DFT results

At the DFT (r2SCAN) level, cubic perovskite barium titanate (-3.6% strain along the [110] axis, no transverse cell relaxation) (remark: doubtful) shows a hole conductivity effective mass (directional harmonic mean) of 0.597 mₑ. At the DFT (PBEsol) level, tetragonal InGa2P3 (I-4m2, No. 119) (-3.6% strain along the [100] axis, no transverse cell relaxation) shows a hole conductivity effective mass (directional harmonic mean) of 0.202 mₑ, an energy relative to the unstrained structure of 13.46 meV atom⁻¹ and a uniaxial tensile stress (negative in compression) of -5.663 GPa. According to DFT (PBEsol), ZnSiN2 (R3m) has a hole conductivity effective mass (directional harmonic mean) of 0.595 mₑ. According to DFT (PBEsol), 3C-germanium carbide ((110) plane strained biaxially by -2.25%, remaining dimensions unchanged) has a hole conductivity effective mass (directional harmonic mean) of 0.362 mₑ, an energy relative to the unstrained structure of 19.43 meV atom⁻¹ and a ⟨σ∥⟩ (tension positive) of -12.04 GPa. At the DFT (r2SCAN) level, tetragonal HfSn3O8 (P-42m, No. 111) shows a hole conductivity effective mass (directional harmonic mean) of 1.308 mₑ. At the DFT (r2SCAN) level, monoclinic SiWO5 (Pm, No. 6) (remark: doubtful) shows a hole conductivity effective mass (directional harmonic mean) of 3.855 mₑ. At the AM05 level, cubic MgPb2TeO6 ((001) plane strained biaxially by +1.5%, remaining dimensions unchanged) (remark: doubtful) shows a hole conductivity effective mass (directional harmonic mean) of 1.552 mₑ. According to LDA (VWN), GeBi2Sb2Te7 (P-3m1) (remark: doubtful: the gap is so narrow that the bands may be inverted) has a hole conductivity effective mass (directional harmonic mean) of 0.063 mₑ. According to DFT (r2SCAN), Li3As2SbO6 (C2/m) has a hole conductivity effective mass (directional harmonic mean) of 1.423 mₑ. According to GFN1-xTB (tight binding), HfTi3O8 (C222) (remark: doubtful) has a hole conductivity effective mass (directional harmonic mean) of 3.682 mₑ. According to RPBE, rhombohedral PbBi2SnO6 (R3, No. 146) (ε_biax = +1% in the (10-10) plane) has a hole conductivity effective mass (directional harmonic mean) of 1.345 mₑ. At the PBEsol+D3 level, rhombohedral CdInAlO4 (R3m, No. 160) (uniaxial strain ∥ [11-20]: -2%) (remark: doubtful: the differences between the cells may be largely numerical noise or rounding) shows a hole conductivity effective mass (directional harmonic mean) of 2.564 mₑ.